Simulation summary

compound	symmetry	method	heat of formation [eV per atom]
TaRhCoAl	P4mm	DFT-PBEsol	-0.60